Calculated properties

According to SevenNet-0 (machine-learned potential), AgH₄NaPd (#119) has a Hill shear modulus of 17.70 GPa, a VRH Young's modulus of 48.43 GPa, a highest Gamma-point phonon wavenumber of the calculated cell of 1885 1/cm, a Poisson's ratio (Voigt–Reuss–Hill average) of 0.368, a speed of sound (longitudinal, polycrystalline) of 4.082 km s⁻¹ and a polycrystalline transverse sound velocity of 1.866 km s⁻¹.
At the PBE+D3(BJ) level, Mg2CdCl6 (P-31m) shows a Hill shear modulus of 11.30 GPa, a VRH Young's modulus of 28.82 GPa, a highest Gamma-point phonon wavenumber of the calculated cell of 312.6 1/cm, an E_mix (ref. MgCl₂ and CdCl₂, both P3̄m1) of 7.227 meV/atom and a Poisson's ratio (Voigt–Reuss–Hill average) of 0.275.
According to PET-OMAD-S+D3(BJ) (machine-learned potential), AsBa₆N₂P (#225) has a Hill shear modulus of 32.49 GPa, a VRH Young's modulus of 79.82 GPa, a highest Gamma-point phonon wavenumber of the calculated cell of 429.9 1/cm, a Poisson's ratio (Voigt–Reuss–Hill average) of 0.229, a speed of sound (longitudinal, polycrystalline) of 4.120 km s⁻¹ and a polycrystalline transverse sound velocity of 2.444 km s⁻¹.
At the MEAM (force field) level, Al₆CoNi₂ (#162) shows a Hill shear modulus of 40.03 GPa, a VRH Young's modulus of 107.4 GPa, a highest Gamma-point phonon wavenumber of the calculated cell of 381.0 1/cm, an E_mix (ref. Al₂Ni and Al₂Co, both P3̄m1) of 21.52 meV/atom, a Poisson's ratio (Voigt–Reuss–Hill average) of 0.342 and a speed of sound (longitudinal, polycrystalline) of 6.153 km s⁻¹.
At the MACE-MPA-0 (machine-learned potential) level, NaLiTaNbO6 (R3) shows a Hill shear modulus of 56.49 GPa, a VRH Young's modulus of 142.2 GPa, a C11 of 182.2 GPa, a C12 of 49.22 GPa, a C13 of 56.73 GPa and a C33 of 195.1 GPa.
According to MACE-MPA-0+D3(BJ) (machine-learned potential), Sn3S2Se4 (Cm) has a Hill shear modulus of 18.54 GPa, a VRH Young's modulus of 46.08 GPa and a Poisson's ratio (Voigt–Reuss–Hill average) of 0.243.
According to PET-OMat-S (machine-learned potential), Cd₄STe₃ (#215) has a Hill shear modulus of 13.09 GPa, a VRH Young's modulus of 35.20 GPa, an E_mix (ref. CdTe and CdS, both F4̄3m) of 23.34 meV/atom, a Poisson's ratio (Voigt–Reuss–Hill average) of 0.345, a speed of sound (longitudinal, polycrystalline) of 3.218 km s⁻¹ and a polycrystalline transverse sound velocity of 1.565 km s⁻¹.
According to PET-OMat-S (machine-learned potential), CdMg₂S₅Zn₂ (#160) has a Hill shear modulus of 22.60 GPa, a VRH Young's modulus of 60.05 GPa, a C11 of 89.34 GPa, a C12 of 45.13 GPa, a C13 of 37.86 GPa and a C33 of 105.2 GPa.
According to MACE-MPA-0 (machine-learned potential), Li3Mg2 (C2/m) has a Hill shear modulus of 13.04 GPa and a VRH Young's modulus of 33.17 GPa.
According to MACE-MPA-0 (machine-learned potential), BaO₆RuSrZr (#47) has a Hill shear modulus of 67.56 GPa, a VRH Young's modulus of 177.4 GPa and a highest Gamma-point phonon wavenumber of the calculated cell of 713.7 1/cm.
According to RPBE+D3, cubic SrSnO3 (Pm-3m) has a Hill shear modulus of 84.48 GPa, a VRH Young's modulus of 209.5 GPa, a C11 of 263.8 GPa, a C12 of 69.51 GPa, a C44 of 76.94 GPa and a Poisson's ratio (Voigt–Reuss–Hill average) of 0.240.
According to Stillinger-Weber (force field), S₆SeTe₃Zn₁₀ (#1) has a Hill shear modulus of 34.48 GPa, a VRH Young's modulus of 91.11 GPa, a highest Gamma-point phonon wavenumber of the calculated cell of 441.0 1/cm and an E_mix (ref. Zn₅S₃Se₂ and Zn₅S₃Te₂, both C2) of 4.297 meV/atom.
According to PET-OMAD-S (machine-learned potential), MgSe₈Y₄Zn (#216) has a Hill shear modulus of 19.18 GPa, a VRH Young's modulus of 51.68 GPa, a highest Gamma-point phonon wavenumber of the calculated cell of 259.0 1/cm, an E_mix (ref. Y₂ZnSe₄ and Y₂MgSe₄, both Fd3̄m) of 1.728 meV/atom, a Poisson's ratio (Voigt–Reuss–Hill average) of 0.347 and a speed of sound (longitudinal, polycrystalline) of 4.140 km s⁻¹.
At the PET-MAD-S 1.6 (machine-learned potential) level, half-Heusler GeHfPt shows a Hill shear modulus of 54.91 GPa, a VRH Young's modulus of 147.3 GPa, a C11 of 203.8 GPa, a C12 of 130.8 GPa, a C44 of 72.15 GPa and a Poisson's ratio (Voigt–Reuss–Hill average) of 0.342.
At the PBEsol level, AuKORb₂ (#123) shows a Hill shear modulus of 11.10 GPa, a VRH Young's modulus of 28.04 GPa, a highest Gamma-point phonon wavenumber of the calculated cell of 241.5 1/cm, a Poisson's ratio (Voigt–Reuss–Hill average) of 0.264, a speed of sound (longitudinal, polycrystalline) of 2.763 km s⁻¹ and a polycrystalline transverse sound velocity of 1.565 km s⁻¹.
According to PET-OMat-S+D3(BJ) (machine-learned potential), AlGa₂In₃S₃Se₃ (#8) has a Hill shear modulus of 18.45 GPa, a VRH Young's modulus of 46.02 GPa, a highest Gamma-point phonon wavenumber of the calculated cell of 362.9 1/cm and an E_mix (ref. InGaSSe and InAlSSe, both P3m1) of -2.852 meV/atom.